DFT results

Within r²SCAN, a (0 1 0)-oriented surface of orthorhombic Co2Fe2Mn (#69) (7.9 Å film) is found to have a WF of 4.57 eV.